Formula; Symmetry; Case; Method; Remark; Result
orthorhombic BiMnS2Cl(100) surface; Pnma; top layer half a plane of S, then Bi; r2SCAN; -; m_loc of the uppermost Mn sites 4.30 μB
monoclinic Tl2HfSe3(10-1) surface; P21/m; top layer Tl, then Se, from the bulk band edges; HSE06; -; conduction band minimum below the vacuum level 3.48 eV
trigonal TlPt2Se3; P-3m1; I at the Se position; r2SCAN with HSE06 band edges; further charges may be stable; "ZPL (h⁺ capture at q = 0) 0.69 eV; lattice relaxation energy for hole capture by the 0 charge state 0.15 eV; avg. phonon energy (h⁺ capture at q = 0) 16 meV; Huang–Rhys factor S (lower bound, hole capture, q = 0) 9.4; classical energy barrier for hole capture by multiphonon emission at charge 0 0.47 eV; luminescence peak if a centre of charge 0 captures a hole radiatively 0.54 eV"
2H-WSe2; -; vacancy–H complex (Vac_{W}–H_{i}); HSE06; -; "binding energy of the complex (energy cost of separating the pair) for (Vac_{W}–H_{i})^+ formed from Vac_{W}^0 + H_{i}^+ 0.59 eV; binding energy of the complex (energy cost of separating the pair) for (Vac_{W}–H_{i})^0 formed from Vac_{W}^- + H_{i}^+ 1.03 eV; binding energy of the complex (energy cost of separating the pair) for (Vac_{W}–H_{i})^- formed from Vac_{W}^2- + H_{i}^+ 1.58 eV; binding energy of the complex (energy cost of separating the pair) for (Vac_{W}–H_{i})^2- formed from Vac_{W}^2- + H_{i}^0 1.79 eV"